Computed values

crystal, symmetry, case, functional, remark, formation energy [eV]
Fe5GaGe2, I4/mmm, "neutral Ge-on-Ga antisite, 32-atom cell, from the pure elements", r2SCAN, doubtful: it includes the strain energy of another functional's geometry, 0.41